Q: What does PBEsol give for grain-boundary diffusion of C in the fcc Cu Σ5 (001) twist boundary (remark: the same calculation in r2SCAN missed its lab check)?
A: The ΔE for moving the solute from its most stable bulk Cu site to the segregation site (negative = downhill) is -0.91 eV.